Calculated properties

Within DFT (PBEsol), monoclinic Al2In2S5O (space group C2) (+1% strain applied along the [100] axis) is found to have a hole conductivity effective mass (directional harmonic mean) of 1.074 m_0, a strain energy per atom of 0.528 meV per atom and a uniaxial stress (+ tensile, − compressive) of 0.939 GPa.